Computed values

According to HSE06 hybrid DFT, orthorhombic CoScBC in Pmm2 (2:2 superlattice) has a formation energy of -0.2 eV/atom.
According to DFT-LDA, ScSbIn2O6 in R3 (1 + 1 superlattice) (remark: doubtful: it includes the strain energy of another functional's geometry) has a formation energy of -2.2 eV/atom.
At the SCAN level, rhombohedral TiCaSb₂ in R3̄m (remark: doubtful: it includes the strain energy of another functional's geometry) shows a formation energy of -0.7 eV/atom.
According to DFT-LDA, UCo2Pt2Sn in P-4m2 (2 + 2 superlattice) (remark: doubtful: it includes the strain energy of another functional's geometry) has a formation energy of -0.3 eV/atom.